clean InP(001)-2×4 with mixed dimers, neutral Te atom on P's site, 2.77 nm² cell
functional: r²SCAN+rVV10
average distance from the tellurium atom in the uppermost atomic layer to the host atoms bonded to it: 2.90 Å
average bond distance ⟨r⟩ to the surrounding host atoms for Te in the third atomic plane: 2.94 Å
mean length of the Te atom's bonds to the host (in the fifth atomic layer): 2.88 Å
mean length of the Te atom's bonds to the host (in the seventh atomic layer): 2.86 Å

Cl-covered Si(001)-2×1, neutral Te atom on Si's site, 2.36 nm² cell
functional: r²SCAN+rVV10
mean length of the Te atom's bonds to the host (in the top atomic layer, without that site's Cl): 2.64 Å